Simulation summary

formula	case	method	remark	initial-state contribution to the defect-induced C 1s binding-energy shift ΔEB of an individual atom 3.1 Å from the defect center (algebraically higher of 2 distinct shifts at that distance) [eV]	initial-state O 1s binding energy shift due to the defect, for a single atom 3.1 Å from the defect centre [eV]	defect-induced ΔEB(C 1s) (initial state, one atom 3.2 Å from the defect center, lower of 2 distinct values there) [eV]	initial-state contribution to the defect-induced C 1s binding-energy shift ΔEB of an individual atom 3.2 Å from the defect center (algebraically higher of 2 distinct shifts at that distance) [eV]	initial-state ΔBE(C 1s) due to the defect (avg. of 3 atoms, lower ΔBE of 2 site types 3.3 Å from defect center) [eV]	initial-state contribution to the defect-induced C 1s binding-energy shift ΔEB of an individual atom 3.3 Å from the defect center (algebraically higher of 2 distinct shifts at that distance) [eV]
SiO2 on the polar faces of 4H-SiC	Si on C's site (charge +1; spin moment 1 μB; 1.2 Å into the 4H-SiC from the interface at the Si face (0001) of 4H-SiC; nearest its centre are Si at 0.0 Å, Si at 2.2 Å and Si at 2.2 Å) in a stack	PBEsol on HSE06 geometries	atoms' shifts narrowly missed their lab check; one small model of the interface	0.75	0.58	0.49	0.83	0.40	0.57